Within r²SCAN, rhombohedral Al₈P₅As₂Sb [#160] (remark: doubtful: it includes the strain energy of another functional's geometry) is found to have an E_f of -0.62 eV per atom.
orthorhombic Mo₃Fe₃Sn₂ [#38] was studied in GGA-PBEsol, where its E_f equals 0.14 eV per atom.
Within PET-OMAD-S (machine-learned potential), rhombohedral Au₄InSn [#146] is found to have an E_f of -0.09 eV per atom.
trigonal ordered Sn₀.₂₅Si₀.₂₅Ge₀.₅ [#156] was studied in LDA (remark: doubtful: it includes the strain energy of another functional's geometry), where its E_f equals 0.08 eV per atom.
orthorhombic ScVSn₂ [#31] (FM) was studied in GGA-PBE (remark: doubtful: it includes the strain energy of another functional's geometry), where its E_f equals -0.10 eV per atom.
Within SCAN, rhombohedral zinc germanium dinitride (ZnGeN₂) [#160] (remark: doubtful: it includes the strain energy of another functional's geometry) is found to have an E_f of -0.11 eV per atom.
rhombohedral Sc₃BiO₆ [#148] (ordering with R3 symmetry, 12% of pairs unlike) was studied in MACE-MPA-0 (machine-learned potential), where its E_f equals -3.05 eV per atom.
Within r2SCAN+D3(BJ), tetragonal Au₅HCl₄ [#139] is found to have an E_f of -0.03 eV per atom.
TiO2 [P3221] was studied in SevenNet-0 (machine-learned potential), where its E_f equals -3.05 eV per atom. Experiment gives TiO2 (phase not stated) a formation enthalpy of -912 kJ/mol (298 K).
orthorhombic niobia (Nb₂O₅) [#25] was studied in GGA-PBEsol, where its E_f equals -2.72 eV per atom. In the lab, Nb2O5 (phase not stated) shows a formation enthalpy of -455.2 kcal/mol (298 K, combustion calorimetry).
Pt3TeSSe4 [Cm] was studied in rev-vdW-DF2, where its E_f equals -0.38 eV per atom.
In3Ga2P5 [R3m] was studied in LDA, where its E_f equals -0.27 eV per atom.
Within SCAN, tetragonal NbTiO₄ [#123] (remark: doubtful: it includes the strain energy of another functional's geometry) is found to have an E_f of -2.94 eV per atom.
Within revTPSS, CoNi [Fd-3m] (remark: doubtful: it includes the strain energy of another functional's geometry) is found to have an E_f of 0.01 eV per atom.
Within r2SCAN+D3(BJ), Mo2S3Se [P3m1] is found to have an E_f of -0.98 eV per atom.
ZrTiO4 [P21] was studied in GGA-PBE, where its E_f equals -3.20 eV per atom. Measurements on ZrTiO4 (Pbcn) find a formation enthalpy of -3.4964 eV/atom (298 K).
rhombohedral magnesium germanium nitride (MgGeN₂) [#160] was studied in PET-MAD-S 1.6 (machine-learned potential), where its E_f equals -0.54 eV per atom.
Within LDA, hexagonal niobium(IV) telluride (NbTe₂) [#194] is found to have an E_f of -0.49 eV per atom.
Within rev-vdW-DF2, hexagonal WSnS₄ [#187] is found to have an E_f of -0.49 eV per atom.
Within SevenNet-0 (machine-learned potential), tetragonal CuBiTe₂ [#115] is found to have an E_f of -0.15 eV per atom. Experiment gives CuBiTe2 (phase not stated) a formation enthalpy of -61.3 kJ/mol, or -0.159 eV/atom (298 K, EMF).
orthorhombic NbWC₂ [#25] was studied in AM05 (remark: doubtful: it includes the strain energy of another functional's geometry), where its E_f equals -0.19 eV per atom.
Within PET-MAD-S 1.6 (machine-learned potential), rhombohedral LiNbS₃ [#161] is found to have an E_f of -1.13 eV per atom.
Within LDA, orthorhombic Hf₂ZrMoO₈ [#38] (remark: doubtful: it includes the strain energy of another functional's geometry) is found to have an E_f of -3.34 eV per atom.
ZrTaTi2Si4 [Pmmm] was studied in MS2 (remark: doubtful: it includes the strain energy of another functional's geometry), where its E_f equals -0.37 eV per atom.
Ag2Li3Cl4Br [R3m] was studied in GGA-PBE, where its E_f equals -1.28 eV per atom.
AlSn2VO8 [I-4] was studied in r²SCAN (remark: doubtful: it includes the strain energy of another functional's geometry), where its E_f equals -2.22 eV per atom.
InGa3As4 [P3m1] was studied in GGA-PBEsol, where its E_f equals -0.25 eV per atom.
Within PW91, monoclinic Zr₃TiSiAl₃ [#6] (remark: doubtful: it includes the strain energy of another functional's geometry) is found to have an E_f of -0.45 eV per atom.
orthorhombic NbNF [#65] was studied in LDA (remark: doubtful: it includes the strain energy of another functional's geometry), where its E_f equals -1.78 eV per atom.
Within LDA, orthorhombic ReMo₃S₈ [#44] is found to have an E_f of -1.11 eV per atom.
Within GGA-PBEsol, tetragonal CoCu₂Sn [#99] is found to have an E_f of 0.13 eV per atom.
Within LAK, LaTiSi [I41md] (remark: doubtful: it includes the strain energy of another functional's geometry) is found to have an E_f of -0.21 eV per atom.